Task: estimate the DFT-r2SCAN result for GaAl3P2Bi2 in R3m (+1.5% isotropic strain within the (0001) plane).
Answer: lowest optical phonon at the zone centre (negative if imaginary) 32.11 cm⁻¹

Task: estimate the DFT-r2SCAN result for Sn2Cd3SeTe4 in I4mm.
Answer: lowest optical phonon at the zone centre (negative if imaginary) -53.41 cm⁻¹

Q: What does DFT-PBEsol give for ordered Sn0.5Ge0.5S2 in I-4 (+4.5% biaxial strain in (100), no Poisson relaxation)?
A: The lowest optical phonon at the zone centre (negative if imaginary) is 65.64 cm⁻¹.

Task: estimate the DFT-PBEsol result for InVTiC in P6_3mc.
Answer: lowest optical phonon at the zone centre (negative if imaginary) 67.52 cm⁻¹, resistivity from phonons at 300 K (in the basal plane) 38.48 μΩ cm, resistivity from phonons at 300 K (along c) 43.12 μΩ cm, electron-phonon coupling constant λ 0.362 and electrons' mean free path at 300 K 10.59 nm

Task: estimate the rVV10 result for ZrP2O6F2 in P-3m1 (+1% isotropic strain within the (0001) plane).
Answer: lowest optical phonon at the zone centre (negative if imaginary) 41.69 cm⁻¹

Q: What does MACE-MPA-0 (machine-learned potential) give for Be2CdZnS4 in P3m1?
A: The lowest optical phonon at the zone centre (negative if imaginary) is 47.31 cm⁻¹.

Q: What does DFT-HSE06 give for RhCuAl2 in P4/mmm?
A: The lowest optical phonon at the zone centre (negative if imaginary) is 104.4 cm⁻¹.

Q: What does PET-OMat-S (machine-learned potential) give for AuCuTlRbI4 in C2?
A: The lowest optical phonon at the zone centre (negative if imaginary) is 16.88 cm⁻¹.